DFT results

Al1 Sb1 Te1 Zn1 in R3m, rhombohedral; HSE06; calculated E_g^dir 2.05 eV; calculated band gap including spin-orbit coupling 1.81 eV
BaCaYCuTeSe3 in Cmc21; HSE06; calculated E_g^dir 2.16 eV; calculated band gap including spin-orbit coupling 1.59 eV
Co1 Ge1 Te1 in Pbca, orthorhombic; r²SCAN; calculated E_g^dir 0.34 eV [experimental value: band gap = 0.6 eV (orthorhombic, approximate)]
barium cadmium oxide (Ba₂Cd₃O₅) in C2/m, monoclinic; HSE06; calculated E_g^dir 2.37 eV; calculated band gap including spin-orbit coupling 1.78 eV
As1 Cu1 I1 In1 O3 in P1̄, triclinic; HSE06; calculated E_g^dir 2.19 eV; calculated band gap including spin-orbit coupling 1.92 eV
CaY3Si8CN13 in P3; HSE06; calculated E_g^dir 4.50 eV; calculated band gap including spin-orbit coupling 4.36 eV
Al5 As3 Sn1 Te1 in Cm, monoclinic; r²SCAN; calculated E_g^dir 0.10 eV
potassium niobium telluride (KNbTe₂) in P31m, trigonal; HSE06; calculated E_g^dir 1.10 eV; calculated band gap including spin-orbit coupling 0.86 eV
ordered In₀.₂₅Ga₀.₅Al₀.₂₅As in Pmn2₁, orthorhombic; HSE06; calculated E_g^dir 1.42 eV
Al1 Cu1 P4 Si2 in I4̄, tetragonal; HSE06; calculated E_g^dir 1.62 eV
Mg2 N4 Sb1 Sc1 in P2/c, monoclinic; HSE06; calculated E_g^dir 3.51 eV; calculated band gap including spin-orbit coupling 3.35 eV
As₂O₅ (diarsenic pentoxide) in P2₁/c, monoclinic; HSE06; calculated E_g^dir 3.36 eV; calculated band gap including spin-orbit coupling 3.30 eV
CsK2Sb in P-3m1; HSE06+D3; calculated E_g^dir 1.17 eV; calculated band gap including spin-orbit coupling 0.96 eV; mass density 3.22 g/cm³; E_compound − E_competing phases 55 meV/atom [experimental value: CsK2Sb (cubic, AlCu2Mn type, Fm-3m): band gap = 1.0 eV (p-type)]
Al6 As4 Se4 Zn1 in F4̄3m, cubic; HSE06; calculated E_g^dir 2.15 eV
In3AsSe3 in Cm; HSEsol; calculated E_g^dir 0.87 eV; mass density 5.38 g/cm³; E_compound − E_competing phases 16 meV/atom
nickel iron oxide (Ni₁₃Fe₂O₁₆) in C2/m, monoclinic; HSE06; calculated E_g^dir 2.93 eV; mass density 6.48 g/cm³; E_compound − E_competing phases 38 meV/atom